Computed values

Task: estimate the HISS result for a Si dangling bond (backed by three C) with N in place of the Si near the interface of Al2O3 on 4H-SiC(0001) (0.9 Å into the 4H-SiC from interface 1, the Si face, (0001), of 4H-SiC against Al2O3) (remark: one site in one model; not checked against measurements).
Answer: passivation reaction energy (negative if exothermic) exchanging atoms with N2 molecules and Si (Fermi level at mid-gap of 4H-SiC) 3.33 eV

Q: What does HISS give for a Si dangling bond (backed by two Si and one Ge, a centre of the Pb family) with N in place of the Si near the interface of SiO2/Si0.5Ge0.5(001) strained to Si (0.9 Å into the Si0.5Ge0.5 from interface 1) (remark: one site in one model; not checked against measurements)?
A: The passivation reaction energy (negative if exothermic) exchanging atoms with N2 molecules and Si (Fermi level at mid-gap of Si0.5Ge0.5) is -1.55 eV.